Q: What does r2SCAN+rVV10 give for an isolated slab with 6 metal-atom layers built from bulk ferroelectric Pca21 ZrO2 in the (010) orientation (clean (2×1) slab, [001] polar axis) (remark: not checked against measurements)?
A: The surface stress σ_s parallel to the 10.17 Å side of the cell (+ tensile, − compressive) is -1.41 N/m, the diagonal component of the surface stress tensor perpendicular to the 10.17 Å lattice vector (tension taken as positive) is 0.53 N/m and the magnitude of the surface shear stress along the 10.17 Å cell edge is 3.00 N/m.